Simulation summary

gaseous Mo(CO)4(NMe3), name: tetracarbonyl(trimethylamine)molybdenum by ωB97X-D3(BJ) → ZPE correction 4.281 eV
gaseous MgF2, name: magnesium difluoride by ωB97X-D3(BJ) → ZPE correction 0.110 eV
gaseous Mo(iPrCp)2, name: bis(isopropylcyclopentadienyl)molybdenum by ωB97X-D3(BJ) → ZPE correction 9.229 eV
gaseous In(C5Me5)Me2⁻, doublet, rearranged, anion of: dimethyl(pentamethylcyclopentadienyl)indium by ωB97X-D3(BJ) → ZPE correction 7.913 eV